Formula; Space group; Functional; Result
AuCu3-type YIn3; Pm-3m; phonons alone in r2SCAN, at 300 K; electron mean free path λ at 300 K (r2SCAN) 9.6 nm
orthorhombic AuSeTl; Cmcm, No. 63; HSE06; computed minimum direct energy gap 1.02 eV